formula  symmetry  theory  heat of formation [eV atom⁻¹]  observed
Ti$_3$O$_5$ (trititanium pentoxide)  C2/m  r²SCAN  -3.22  formation enthalpy = -2459.4 kJ/mol (298 K)
Sr$_2$B$_2$O$_5$ (strontium pyroborate)  P2$_1$/c  r²SCAN  -3.03  -
Rh$_2$Ge  Pnma  r²SCAN  -0.47  -
Bi$_{10}$Mo$_3$O$_{24}$  C2  r²SCAN  -1.63  -